amorphous HfO2 with 6.7 F per nm², Cl atom (bonded to Zr, and to 2 Hf of the surface) of intact adsorbed ZrCl4, coverage 0.84 per nm² / HSE06 ΔSCF on r2SCAN+rVV10 geometries (remark: not checked against measurements; one small patch, and a learned potential made the glass; the surface is metastable, as it has a lower form; a bond of the surface opens) / Cl 2p3/2 binding energy shift relative to Cl bonded to Zr in gas-phase ZrCl₄: -0.97 eV
clean rutile TiO₂(110) surface, Cl atom (in Cl3Si; bonded to Si; Cl-Si 2.05 Å; one of 2 alike) of the adsorbed product of the step Si2Cl6 → SiCl3* + SiCl3* (SiCl3 = trichlorosilyl), surface concentration Γ = 0.87 nm⁻² / r2SCAN ΔSCF on r2SCAN+rVV10 geometries (remark: not checked against measurements; the product may have lower forms) / Cl 2p3/2 binding energy shift relative to Cl bonded to Si in gas-phase Si₂Cl₆: -2.06 eV / initial-state contribution to the Cl 2p3/2 core-level shift relative to Cl bonded to Si in gas-phase Si₂Cl₆: -0.68 eV / Cl 2p3/2 BE shift due to final-state effects, referenced to Cl bound to Si in Si₂Cl₆ vapor: -1.38 eV
Ru(0001) with a quarter monolayer of atomic oxygen adsorbed at hcp hollows in a (2×2) arrangement, Cl atom (in Cl3Si; bonded to Si, and to Ru of the surface; one of 4 alike) of the adsorbed product of the step Si2Cl6 → SiCl3* + SiCl3* (SiCl3 = trichlorosilyl), surface concentration Γ = 0.99 nm⁻² / PBEsol ΔSCF on r2SCAN+rVV10 geometries (remark: not checked against measurements; the product may have lower forms) / Cl 2p3/2 binding energy shift relative to Cl bonded to Si in gas-phase Si₂Cl₆ (work function of the adsorbate-free surface added): -1.73 eV
am-Al₂O₃ with a surface OH concentration of 7.2 per nm², Cl atom (bonded to Ta) of intact adsorbed TaCl5, surface concentration Γ = 0.90 nm⁻² / r2SCAN ΔSCF on r2SCAN+rVV10 geometries (remark: not checked against measurements; one small patch, and a learned potential made the glass; the surface is metastable, as it has a lower form; a bond of the surface opens) / EB(Cl 2p3/2) minus mean EB of the 5 Cl bonded to Ta in gaseous TaCl₅: -3.24 eV / Cl 2p3/2 initial-state CLS relative to the Cl bonded to Ta in the free TaCl₅ molecule, mean of 5 such atoms: -2.53 eV / screening contribution to the Cl 2p3/2 CLS with respect to Cl bonded to Ta in TaCl₅(g), averaged over 5 such reference atoms: -0.71 eV
half-monolayer (2×1) phase of O in triply coordinated sites on W(110), Cl atom (bonded to 3 W of the surface) of the adsorbed product of the step TiCl4 → TiCl3* + Cl*, surface concentration Γ = 0.88 nm⁻² / RPBE ΔSCF on r2SCAN+rVV10 geometries (remark: not checked against measurements; the product may have lower forms) / Cl 2p3/2 binding energy shift relative to Cl bonded to Ti in gas-phase TiCl₄ (work function of the adsorbate-free surface added): -1.93 eV
bare monoclinic ZrO2(-111), Cl atom (bonded to Si, and to Zr of the surface; one of 3 alike) of intact adsorbed Si2Cl6, coverage 0.75 per nm² / PBEsol ΔSCF on r2SCAN+rVV10 geometries (remark: not checked against measurements; at best metastable, as a reacted form is lower) / Cl 2p3/2 binding energy shift relative to Cl bonded to Si in gas-phase Si₂Cl₆: -1.80 eV
bare InP(110), Cl atom (bonded to In of the surface) of reacted SiCl4 (split into Cl3Si (on P) and Cl (on In)), coverage 0.68 per nm² / PBEsol ΔSCF on r2SCAN+rVV10 geometries (remark: not checked against measurements; other products may be lower) / Cl 2p3/2 binding energy shift relative to Cl bonded to Si in gas-phase SiCl₄: -4.10 eV
Ge(100)-(2×1) with every dimer capped by one OH and one H, the OH groups aligned on one side of the row, Cl atom (in AlCl2; bonded to Al; one of 2 alike) of the adsorbed product of the step O-H* + AlCl3 → O-AlCl2* + HCl, surface concentration Γ = 0.78 nm⁻² / r2SCAN ΔSCF on r2SCAN+rVV10 geometries (remark: not checked against measurements; the product may have lower forms) / Cl 2p3/2 binding energy shift relative to Cl bonded to Al in gas-phase AlCl₃: -2.76 eV / initial-state contribution to the Cl 2p3/2 core-level shift relative to Cl bonded to Al in gas-phase AlCl₃: -1.55 eV / Cl 2p3/2 BE shift due to final-state effects, referenced to Cl bound to Al in AlCl₃ vapor: -1.21 eV
adsorbate-free 4H-SiC(112̄0) surface, Cl atom (in BCl2; bonded to B, and to Si of the surface) of reacted BCl3 (split into BCl2 (on C and Si) and Cl (on Si)), surface concentration Γ = 0.93 nm⁻² / r2SCAN ΔSCF on r2SCAN+rVV10 geometries (remark: not checked against measurements; other products may be lower) / Cl 2p3/2 binding energy shift relative to Cl bonded to B in gas-phase BCl₃: -0.58 eV / initial-state contribution to the Cl 2p3/2 core-level shift relative to Cl bonded to B in gas-phase BCl₃: 1.63 eV / Cl 2p3/2 BE shift due to final-state effects, referenced to Cl bound to B in BCl₃ vapor: -2.21 eV
pristine titanium (0001) substrate, Cl atom (bonded to 3 Ti of the surface) of the adsorbed product of the step MoCl5 → MoCl4* + Cl*, surface concentration Γ = 0.84 nm⁻² / PBEsol ΔSCF on r2SCAN+rVV10 geometries (remark: not checked against measurements; the product may have lower forms) / Cl 2p3/2 binding energy shift relative to Cl bonded to H in gas-phase HCl (work function of the adsorbate-free surface added): -3.24 eV
pristine aluminum (111) substrate, Cl atom (bonded to Al of the surface) of the adsorbed product of the step TiCl4 → TiCl3* + Cl*, surface concentration Γ = 0.91 nm⁻² / PBEsol ΔSCF on r2SCAN+rVV10 geometries (remark: not checked against measurements; the product may have lower forms) / Cl 2p3/2 binding energy shift relative to Cl bonded to Ti in gas-phase TiCl₄ (work function of the adsorbate-free surface added): -3.74 eV
bare Co(0001), Cl atom (bonded to 3 Co of the surface) of the adsorbed product of the step AlCl3 → AlCl2* + Cl*, coverage 1.19 per nm² / RPBE ΔSCF on r2SCAN+rVV10 geometries (remark: not checked against measurements; the product may have lower forms) / Cl 2p3/2 binding energy shift relative to Cl bonded to Al in gas-phase AlCl₃ (work function of the adsorbate-free surface added): -2.87 eV